DFT results

With Boltzmann equation in PET-MAD, on a structure that the potential relaxed and DFT didn't, we obtain for GaAl4N5 (R3m) (temperature: 300, grain: 20) a mean lattice thermal conductivity κL at 300 K (BTE, machine learning potential) of 128.71 W m⁻¹ K⁻¹, an average isotopically pure lattice thermal conductivity at 300 K (BTE, machine-learning potential) of 134.69 W m⁻¹ K⁻¹, a mode-averaged relative phonon linewidth ⟨Γ/ω⟩ (MLFF + BTE, 300 K) of 0.20 %, a fraction of the scattering of heat-carrying phonons arising from four-phonon (4ph) processes at 300 K in a Boltzmann transport calculation with a machine learning interatomic potential (MLIP) of 2.1 %, a phonon mean-free-path at a normalised accumulated thermal conductivity of 0.5 at 300 K (Peierls–Boltzmann equation, ML interatomic potential) of 119.7 nm and an average lattice thermal conductivity at 300 K for a grain size of 20 nm (BTE, machine-learning potential) of 21.51 W m⁻¹ K⁻¹. Calculations on Pd3SrO6 (No. 65) (temperature: 300) with Boltzmann equation in PET-MAD, on a structure that the potential relaxed and DFT didn't yield a mean lattice thermal conductivity κL at 300 K (BTE, machine learning potential) of 27.82 W m⁻¹ K⁻¹, a lattice contribution to the thermal conductivity at 300 K, maximum over all directions (Boltzmann transport, machine-learnt potential) of 30.67 W m⁻¹ K⁻¹, a MLIP-BTE phonon thermal conductivity at 300 K, minimised over all directions of 24.93 W m⁻¹ K⁻¹, a max/min LTC anisotropy at 300 K (MLIP-BTE) of 1.23, an average isotopically pure lattice thermal conductivity at 300 K (BTE, machine-learning potential) of 28.63 W m⁻¹ K⁻¹ and a mode-averaged relative phonon linewidth ⟨Γ/ω⟩ (MLFF + BTE, 300 K) of 0.76 %. Calculations on AuCa2P (No. 11) (temperature: 300) with Boltzmann equation in PET-MAD, on a structure that the potential relaxed and DFT didn't yield a mean lattice thermal conductivity κL at 300 K (BTE, machine learning potential) of 2.26 W m⁻¹ K⁻¹, a lattice contribution to the thermal conductivity at 300 K, maximum over all directions (Boltzmann transport, machine-learnt potential) of 2.36 W m⁻¹ K⁻¹, a MLIP-BTE phonon thermal conductivity at 300 K, minimised over all directions of 2.13 W m⁻¹ K⁻¹, a max/min LTC anisotropy at 300 K (MLIP-BTE) of 1.11, an average isotopically pure lattice thermal conductivity at 300 K (BTE, machine-learning potential) of 2.27 W m⁻¹ K⁻¹ and a mode-averaged relative phonon linewidth ⟨Γ/ω⟩ (MLFF + BTE, 300 K) of 2.14 %. With Boltzmann equation in PET-OMat, on a structure that the potential relaxed and DFT didn't, we obtain for CuHoO2 (No. 194) (temperature: 300) a mean lattice thermal conductivity κL at 300 K (BTE, machine learning potential) of 17.93 W m⁻¹ K⁻¹, a lattice contribution to the thermal conductivity at 300 K, maximum over all directions (Boltzmann transport, machine-learnt potential) of 21.51 W m⁻¹ K⁻¹, a MLIP-BTE phonon thermal conductivity at 300 K, minimised over all directions of 16.14 W m⁻¹ K⁻¹, a max/min LTC anisotropy at 300 K (MLIP-BTE) of 1.33, an average isotopically pure lattice thermal conductivity at 300 K (BTE, machine-learning potential) of 18.04 W m⁻¹ K⁻¹ and a mode-averaged relative phonon linewidth ⟨Γ/ω⟩ (MLFF + BTE, 300 K) of 1.96 %. With Boltzmann equation in PET-MAD, on a structure that the potential relaxed and DFT didn't, we obtain for SnLi2Cs2O4 (No. 2) (temperature: 300) a mean lattice thermal conductivity κL at 300 K (BTE, machine learning potential) of 0.78 W m⁻¹ K⁻¹, a lattice contribution to the thermal conductivity at 300 K, maximum over all directions (Boltzmann transport, machine-learnt potential) of 0.90 W m⁻¹ K⁻¹, a MLIP-BTE phonon thermal conductivity at 300 K, minimised over all directions of 0.63 W m⁻¹ K⁻¹, a max/min LTC anisotropy at 300 K (MLIP-BTE) of 1.42, an average isotopically pure lattice thermal conductivity at 300 K (BTE, machine-learning potential) of 0.78 W m⁻¹ K⁻¹ and a mode-averaged relative phonon linewidth ⟨Γ/ω⟩ (MLFF + BTE, 300 K) of 5.80 %. With Boltzmann equation in PET-OMat, on a structure that the potential relaxed and DFT didn't, we obtain for V2LuLaO6 (No. 31) (temperature: 300) (remark: without scattering by spins) a mean lattice thermal conductivity κL at 300 K (BTE, machine learning potential) of 4.44 W m⁻¹ K⁻¹, a lattice contribution to the thermal conductivity at 300 K, maximum over all directions (Boltzmann transport, machine-learnt potential) of 4.87 W m⁻¹ K⁻¹, a MLIP-BTE phonon thermal conductivity at 300 K, minimised over all directions of 3.79 W m⁻¹ K⁻¹, a max/min LTC anisotropy at 300 K (MLIP-BTE) of 1.28, an average isotopically pure lattice thermal conductivity at 300 K (BTE, machine-learning potential) of 4.44 W m⁻¹ K⁻¹ and a lattice thermal conductivity along the a axis at 300 K from the Boltzmann transport equation with a machine learning interatomic potential of 4.68 W m⁻¹ K⁻¹. Calculations on BiGeAsO6 (P312) (temperature: 300) with Boltzmann equation in PET-MAD, on a structure that the potential relaxed and DFT didn't yield a mean lattice thermal conductivity κL at 300 K (BTE, machine learning potential) of 6.91 W m⁻¹ K⁻¹, a lattice contribution to the thermal conductivity at 300 K, maximum over all directions (Boltzmann transport, machine-learnt potential) of 7.67 W m⁻¹ K⁻¹, a MLIP-BTE phonon thermal conductivity at 300 K, minimised over all directions of 5.40 W m⁻¹ K⁻¹, a max/min LTC anisotropy at 300 K (MLIP-BTE) of 1.42, an average isotopically pure lattice thermal conductivity at 300 K (BTE, machine-learning potential) of 6.96 W m⁻¹ K⁻¹ and a mode-averaged relative phonon linewidth ⟨Γ/ω⟩ (MLFF + BTE, 300 K) of 1.40 %. Calculations on ZnLa2B2O7 (No. 113) (temperature: 300) with Boltzmann equation in PET-MAD, on a structure that the potential relaxed and DFT didn't yield a mean lattice thermal conductivity κL at 300 K (BTE, machine learning potential) of 5.42 W m⁻¹ K⁻¹, a lattice contribution to the thermal conductivity at 300 K, maximum over all directions (Boltzmann transport, machine-learnt potential) of 5.64 W m⁻¹ K⁻¹, a MLIP-BTE phonon thermal conductivity at 300 K, minimised over all directions of 4.97 W m⁻¹ K⁻¹, a max/min LTC anisotropy at 300 K (MLIP-BTE) of 1.13, an average isotopically pure lattice thermal conductivity at 300 K (BTE, machine-learning potential) of 5.44 W m⁻¹ K⁻¹ and a mode-averaged relative phonon linewidth ⟨Γ/ω⟩ (MLFF + BTE, 300 K) of 2.08 %. With Boltzmann equation in PET-MAD, on a structure that the potential relaxed and DFT didn't, we obtain for BeSiN2 (P-4m2) (temperature: 300, grain: 20) a mean lattice thermal conductivity κL at 300 K (BTE, machine learning potential) of 246.32 W m⁻¹ K⁻¹, a lattice contribution to the thermal conductivity at 300 K, maximum over all directions (Boltzmann transport, machine-learnt potential) of 291.13 W m⁻¹ K⁻¹, a MLIP-BTE phonon thermal conductivity at 300 K, minimised over all directions of 156.71 W m⁻¹ K⁻¹, a max/min LTC anisotropy at 300 K (MLIP-BTE) of 1.86, an average isotopically pure lattice thermal conductivity at 300 K (BTE, machine-learning potential) of 265.15 W m⁻¹ K⁻¹ and a mode-averaged relative phonon linewidth ⟨Γ/ω⟩ (MLFF + BTE, 300 K) of 0.16 %. With Boltzmann equation in PET-MAD, on a structure that the potential relaxed and DFT didn't, we obtain for Zn2InPSe2 (P3m1) (temperature: 300) a mean lattice thermal conductivity κL at 300 K (BTE, machine learning potential) of 15.14 W m⁻¹ K⁻¹, a lattice contribution to the thermal conductivity at 300 K, maximum over all directions (Boltzmann transport, machine-learnt potential) of 15.91 W m⁻¹ K⁻¹, a MLIP-BTE phonon thermal conductivity at 300 K, minimised over all directions of 13.59 W m⁻¹ K⁻¹, a max/min LTC anisotropy at 300 K (MLIP-BTE) of 1.17, an average isotopically pure lattice thermal conductivity at 300 K (BTE, machine-learning potential) of 15.86 W m⁻¹ K⁻¹ and a mode-averaged relative phonon linewidth ⟨Γ/ω⟩ (MLFF + BTE, 300 K) of 0.85 %. With Boltzmann equation in PET-MAD, on a structure that the potential relaxed and DFT didn't, we obtain for Pt2Pd2TeSe2S (No. 2) (temperature: 300) a mean lattice thermal conductivity κL at 300 K (BTE, machine learning potential) of 6.04 W m⁻¹ K⁻¹, a lattice contribution to the thermal conductivity at 300 K, maximum over all directions (Boltzmann transport, machine-learnt potential) of 6.51 W m⁻¹ K⁻¹, a MLIP-BTE phonon thermal conductivity at 300 K, minimised over all directions of 5.44 W m⁻¹ K⁻¹, a max/min LTC anisotropy at 300 K (MLIP-BTE) of 1.20, an average isotopically pure lattice thermal conductivity at 300 K (BTE, machine-learning potential) of 6.13 W m⁻¹ K⁻¹ and a mode-averaged relative phonon linewidth ⟨Γ/ω⟩ (MLFF + BTE, 300 K) of 0.55 %. With Boltzmann equation in PET-MAD, on a structure that the potential relaxed and DFT didn't, we obtain for CaLiN (No. 33) (temperature: 300) a mean lattice thermal conductivity κL at 300 K (BTE, machine learning potential) of 2.36 W m⁻¹ K⁻¹, a lattice contribution to the thermal conductivity at 300 K, maximum over all directions (Boltzmann transport, machine-learnt potential) of 2.86 W m⁻¹ K⁻¹, a MLIP-BTE phonon thermal conductivity at 300 K, minimised over all directions of 1.71 W m⁻¹ K⁻¹, a max/min LTC anisotropy at 300 K (MLIP-BTE) of 1.67, an average isotopically pure lattice thermal conductivity at 300 K (BTE, machine-learning potential) of 2.37 W m⁻¹ K⁻¹ and a mode-averaged relative phonon linewidth ⟨Γ/ω⟩ (MLFF + BTE, 300 K) of 3.55 %. With Boltzmann equation in PET-MAD, on a structure that the potential relaxed and DFT didn't, we obtain for InLu2LaBa3O9 (No. 146) (temperature: 300) a mean lattice thermal conductivity κL at 300 K (BTE, machine learning potential) of 1.25 W m⁻¹ K⁻¹, a lattice contribution to the thermal conductivity at 300 K, maximum over all directions (Boltzmann transport, machine-learnt potential) of 1.48 W m⁻¹ K⁻¹, a MLIP-BTE phonon thermal conductivity at 300 K, minimised over all directions of 1.13 W m⁻¹ K⁻¹, a max/min LTC anisotropy at 300 K (MLIP-BTE) of 1.31, an average isotopically pure lattice thermal conductivity at 300 K (BTE, machine-learning potential) of 1.25 W m⁻¹ K⁻¹ and a mode-averaged relative phonon linewidth ⟨Γ/ω⟩ (MLFF + BTE, 300 K) of 6.05 %. With Boltzmann equation in PET-MAD, on a structure that the potential relaxed and DFT didn't, we obtain for V3In2Ag3O12 (No. 230) (temperature: 300) a mean lattice thermal conductivity κL at 300 K (BTE, machine learning potential) of 1.24 W m⁻¹ K⁻¹, a lattice contribution to the thermal conductivity at 300 K, maximum over all directions (Boltzmann transport, machine-learnt potential) of 1.24 W m⁻¹ K⁻¹, a MLIP-BTE phonon thermal conductivity at 300 K, minimised over all directions of 1.24 W m⁻¹ K⁻¹, a max/min LTC anisotropy at 300 K (MLIP-BTE) of 1.00, an average isotopically pure lattice thermal conductivity at 300 K (BTE, machine-learning potential) of 1.25 W m⁻¹ K⁻¹ and a mode-averaged relative phonon linewidth ⟨Γ/ω⟩ (MLFF + BTE, 300 K) of 5.23 %. With Boltzmann equation in PET-MAD, on a structure that the potential relaxed and DFT didn't, we obtain for OsCo2Ge4 (No. 88) (temperature: 300) a mean lattice thermal conductivity κL at 300 K (BTE, machine learning potential) of 2.33 W m⁻¹ K⁻¹, a lattice contribution to the thermal conductivity at 300 K, maximum over all directions (Boltzmann transport, machine-learnt potential) of 2.41 W m⁻¹ K⁻¹, a MLIP-BTE phonon thermal conductivity at 300 K, minimised over all directions of 2.17 W m⁻¹ K⁻¹, a max/min LTC anisotropy at 300 K (MLIP-BTE) of 1.11, an average isotopically pure lattice thermal conductivity at 300 K (BTE, machine-learning potential) of 2.36 W m⁻¹ K⁻¹ and a mode-averaged relative phonon linewidth ⟨Γ/ω⟩ (MLFF + BTE, 300 K) of 2.50 %. With Boltzmann equation in PET-OMat, on a structure that the potential relaxed and DFT didn't, we obtain for VOF (No. 62) (temperature: 300) a mean lattice thermal conductivity κL at 300 K (BTE, machine learning potential) of 12.64 W m⁻¹ K⁻¹, a lattice contribution to the thermal conductivity at 300 K, maximum over all directions (Boltzmann transport, machine-learnt potential) of 23.00 W m⁻¹ K⁻¹, a MLIP-BTE phonon thermal conductivity at 300 K, minimised over all directions of 6.36 W m⁻¹ K⁻¹, a max/min LTC anisotropy at 300 K (MLIP-BTE) of 3.62, an average isotopically pure lattice thermal conductivity at 300 K (BTE, machine-learning potential) of 12.64 W m⁻¹ K⁻¹ and a mode-averaged relative phonon linewidth ⟨Γ/ω⟩ (MLFF + BTE, 300 K) of 1.62 %.